Computed values

| Crystal | Symmetry | System | Theory | Remark | Result |
|---|---|---|---|---|---|
| tetragonal (P42/nmc) ZrO2 with In on 6.25% of the cation sites and Ta on 6.25% of the cation sites | - | stress-free, one quasi-random Zr28In2Ta2O64 cell | r²SCAN+rVV10 | - | average Z*<sub>Born</sub>(In) 3.64 e; average Z*<sub>Born</sub>(Zr) 5.44 e; average Z*<sub>Born</sub>(Ta) 6.31 e; average Z*<sub>Born</sub>(O) -2.69 e |
| gaseous acnac | - | name: the neutral radical of the 4-methylamino-3-penten-2-onato ligand | r²SCAN-D4//ωB97X-D3(BJ) | not checked against measurements | vertical ionization potential 8.68 eV; adiabatic ionization energy (rearranged cation) 6.10 eV; vertical electron affinity EA_v 1.81 eV; anion VDE 2.49 eV |
| monoclinic InGaZnO<sub>4</sub> | P2/m | complex formed by interstitial fluorine and interstitial hydrogen, Ga and Zn ordered in rows, charge +1, spin 1/2, about C1 symmetry, nucleus: Ga with 5 O at 1.88 to 2.07 Å, 1.91 Å from the atom with the most spin | hybrid DFT (HSE06) | a lower, rearranged state exists; the isotropic part lacks core polarization | principal value of A(⁶⁹Ga) closest to zero -96.1 MHz; ⁶⁹Ga principal hyperfine coupling constant (second largest in magnitude) -97.7 MHz; gallium-69 hyperfine parameter along the principal axis of strongest coupling -105 MHz |
| pair of neutral Si and Te atoms in vacuum | - | lowest-lying state found, measured from the free-atom dissociation limit | scalar-relativistic MP2 | not checked against measurements | two-body interaction energy at 0.6 Å separation 807.0 eV; two-body interaction energy at 0.7 Å separation 492.7 eV; two-body interaction energy at 0.8 Å separation 300.4 eV; two-body interaction energy at 0.9 Å separation 188.3 eV; two-body interaction energy at 1 Å separation 122.3 eV; two-body interaction energy at 1.1 Å separation 81.58 eV |
| a-HfO<sub>2</sub> with a surface OH coverage of 6.7 per nm² | - | MoCl5 adsorbed on a full inhibitor layer of ethanol (bound by EtOH + OH* → C2H5O* + H2O; 5.9 per nm²), supercell area 1.19 nm², p<sub>gas</sub> = 10 Pa | transition-state theory on HSE06-D3(BJ)//r²SCAN+rVV10 | not checked against measurements; its electronic state is in doubt; one patch of a glass that a learned potential made; with estimated vibrations | log10 of the fractional coverage of physisorbed or chemisorbed intact molecules in equilibrium with the gas at 400 °C, not counting reactions -7.8 |
| InEt3 adsorbed on bare β-Ga2O3(010) | - | molecularly adsorbed at 0.73 per nm² | r²SCAN+rVV10 | partly dissociated, with a bond stretched by over 18%; the surface is metastable, as it has a lower form; at best metastable, as a reacted form is lower in r2SCAN+rVV10; a bond of the surface opens | shortest bond length between an In atom of the adsorbate and an O atom of the surface 2.20 Å; shortest bond length between an C atom of the adsorbate and an Ga atom of the surface 1.98 Å; largest change in In-C bond length on adsorption 0.547 Å |
| rhombohedral Bi2Te3 | R-3m | interstitial F, with the pure elements as reservoirs | r²SCAN+rVV10 with HSE06 band edges | a lower state may be missing; not checked against measurements | defect formation energy E^f for a mid-gap Fermi level -2.27 eV; energetically most favorable charge state, Fermi level halfway between VBM and CBM -1 e |
| thermal ALD of CuAl2 on Al-terminated θ-CuAl2(001) from [CuCl]3, then Al(CH3)2Cl, then H2 | - | doses: 10 Pa for 2 s then 100 Pa for 10 s then 100 Pa for 10 s, with 5 s purges | a mean-field microkinetic model on rev-vdW-DF2 (worse than guessing on published processes) | this model missed its lab check; growth from the precursor alone may be false; saturation is unsure, as dense layers rebuild the surface; self-limited growth, off the film's composition, with solid C favoured; the amount may depend on the film's assumed reach | net GPC (Al, 300 °C) 1.2 atoms/nm²; net GPC (Cu, 300 °C) 7.1 atoms/nm² |
| carbon-doped oxide (SiCOH) with two CH3 for every three Si (amorphous Si<sub>27</sub>C<sub>18</sub>O<sub>45</sub>H<sub>54</sub> model) | - | reaction Si-O + H2O → Si-OH + H-O of one molecule with one Si-O bond, local geometry of one site selected for a low transition state: Si–O 1.61 Å, Si–O–Si 133°, 4 O nearest neighbours at the attacked Si, 2 Si at the leaving O | rev-vdW-DF2 on r²SCAN+rVV10 geometries | the same calculation in r2SCAN+rVV10 missed its lab check on reaction energies; the glass is a bond-switching model | E(product) − E(empty glass) − E(free molecule) -0.08 eV |
| SiO<sub>2</sub>(101) (α-cristobalite) with a surface hydroxyl density of 4.9 nm⁻² in the form of single silanols | - | etch step (*NH)(*O)2SiF + CH3F(g) → (*O)2SiF2···*NH(CH3) (CH3F adding across the Si-N back bond; NH in place of one of the site's O neighbours), A = 1.63 nm² per surface cell | ωB97M-V//r²SCAN+rVV10 | r2SCAN+rVV10 missed its lab check on barriers | activation energy from the adsorbed state 2.73 eV; E<sub>TS</sub> − E<sub>separated</sub> reactants 2.40 eV; energy barrier for the back reaction 2.92 eV |
| PtAl2 | Fm-3m | (211) surface | rev-vdW-DF2 | not checked against measurements; the surface reconstructs far from this termination | work function φ 4.47 eV |
| β-Si3N4(0001) with 6.0 Cl and 6.0 NH per nm² | - | - | r²SCAN ΔSCF on r²SCAN+rVV10 geometries | its lab check passed, but had no case like this | BE(Si 2p3/2) relative to E<sub>vac</sub> for interior atoms ~5 Å beneath the surface (single-line experimental calibration) 106.91 eV; BE(N 1s) relative to E<sub>vac</sub> for interior atoms ~5 Å beneath the surface (single-line experimental calibration) 402.66 eV |